r2SCAN run on FLi in Fm-3m, in shear on (111) along [11-2], other stresses relaxed (remark: not checked against measurements; approximate; only a few wavevectors were tested) finished: true stress at the first instability (by a soft phonon) = 8.90 GPa, engineering shear strain at the first instability = 17.9 %
r2SCAN run on PtAl2 in Fm-3m, fluorite-type structure, under a constant hydrostatic pressure of 8 GPa, in tension along [100], other stresses relaxed, stress and strain counted from the hydrostatic state (remark: not checked against measurements; approximate; only a few wavevectors were tested) finished: true stress at the first instability (an elastic one) = 6.74 GPa, engineering tensile strain at the first instability = 7.6 %